DFT results

## MnSb2Ti4 (I4/mcm, tetragonal)
r2SCAN meta-GGA results
mean spins by Hirshfeld partitioning (Mn): 2.27 μB

## Mn3SiTi2 (P6_3/mmc, hexagonal)
r2SCAN meta-GGA results
mean spins by Hirshfeld partitioning (Mn): 2.28 μB

## Co2Ta2Ti3 (C2/m, monoclinic)
r2SCAN meta-GGA results
mean spins by Hirshfeld partitioning (Co): 0.53 μB

## CrGaMo2 (Ama2, orthorhombic)
r2SCAN meta-GGA results
mean spins by Hirshfeld partitioning (Cr): 1.79 μB

## NbVZn4 (F-43m, cubic)
r2SCAN meta-GGA results
mean spins by Hirshfeld partitioning (V): 1.53 μB

## MnMoSb (F-43m, cubic)
r2SCAN meta-GGA results
remark: The state that began with all its spins parallel has lost its moments, and lies 5.6 meV per spin above this order in r2SCAN, which is far less than parallel spins do in the model. So its spins don't follow the model, and none of these values can be relied on
mean spins by Hirshfeld partitioning (Mn): 0.92 μB

## FeRuZr2 (Fm-3m, cubic)
r2SCAN meta-GGA results
mean spins by Hirshfeld partitioning (Fe): 1.42 μB

## Co6SiY12 (Im-3, cubic)
r2SCAN meta-GGA results
mean spins by Hirshfeld partitioning (Co): 0.81 μB